## SbTe₄ in R3̄m
G₀W₀@r²SCAN results
G0W0 electron lifetime at 2 eV: 6.1 fs
G0W0 electron inelastic mean free path at 2 eV: 4.9 nm
G0W0 electron inelastic mean free path at 5 eV: 4.0 nm
hot-hole lifetime at 2 eV (G0W0): 6.5 fs
hole λ_inel (2 eV, G₀W₀): 7.9 nm

## LiAl3H in P4/nmm
G₀W₀@r²SCAN results
G0W0 electron lifetime at 2 eV: 9.2 fs
G0W0 electron inelastic mean free path at 2 eV: 10.9 nm
G0W0 electron inelastic mean free path at 5 eV: 2.7 nm
hot-hole lifetime at 2 eV (G0W0): 9.3 fs
hole λ_inel (2 eV, G₀W₀): 10.1 nm

## MgTi₃N (magnesium titanium nitride) in Pm3̄m
G₀W₀@r²SCAN results
G0W0 electron lifetime at 2 eV: 3.1 fs
G0W0 electron inelastic mean free path at 2 eV: 0.6 nm
G0W0 electron inelastic mean free path at 5 eV: 0.4 nm
hot-hole lifetime at 2 eV (G0W0): 3.5 fs
hole λ_inel (2 eV, G₀W₀): 1.2 nm

## Sn₃As₂ (tin arsenide) in R3̄m
G₀W₀@r²SCAN results
G0W0 electron lifetime at 2 eV: 11.7 fs
G0W0 electron inelastic mean free path at 2 eV: 16.6 nm
G0W0 electron inelastic mean free path at 5 eV: 2.7 nm
hot-hole lifetime at 2 eV (G0W0): 11.2 fs
hole λ_inel (2 eV, G₀W₀): 9.4 nm